Simulation summary

r²SCAN+U gives VAcO₄ in P2₁/c, #14 a modulus of rigidity (G) of 41 GPa and an elastic modulus (E) of 109 GPa.

r2SCAN meta-GGA gives Mo₃W₂Nb₄ in I4/mmm, #139 a modulus of rigidity (G) of 90 GPa and an elastic modulus (E) of 239 GPa.

r2SCAN meta-GGA predicts that Mn₂BaP₂ in I4/mmm, #139 has a modulus of rigidity (G) of 36 GPa and an elastic modulus (E) of 89 GPa.

r2SCAN meta-GGA predicts that La2HfO5 in Pnma has a modulus of rigidity (G) of 55 GPa and an elastic modulus (E) of 143 GPa.

r2SCAN meta-GGA predicts that InScY₂ in Cmcm, #63 has a modulus of rigidity (G) of 32 GPa and an elastic modulus (E) of 80 GPa.

DFT (PBEsol) predicts that HfTiW4 in F-43m has a modulus of rigidity (G) of 95 GPa and an elastic modulus (E) of 251 GPa.

r²SCAN+rVV10 gives Sc₅As₂Se in Pnma, #62 a modulus of rigidity (G) of 49 GPa and an elastic modulus (E) of 125 GPa.

r²SCAN+U gives NaZnSO₄F in C2/c, #15 a modulus of rigidity (G) of 30 GPa and an elastic modulus (E) of 80 GPa.

r2SCAN meta-GGA gives Ni47PtCu16 in I4/mmm a modulus of rigidity (G) of 87 GPa and an elastic modulus (E) of 228 GPa.

r2SCAN meta-GGA predicts that AuPt₇ in Fm3̄m, #225 has a modulus of rigidity (G) of 53 GPa and an elastic modulus (E) of 150 GPa.

r²SCAN+rVV10 gives SnHo₃Se₂ in P3̄m1, #164 a modulus of rigidity (G) of 41 GPa and an elastic modulus (E) of 103 GPa.

r2SCAN meta-GGA predicts that theta-Ga₂Cu has a modulus of rigidity (G) of 47 GPa and an elastic modulus (E) of 121 GPa.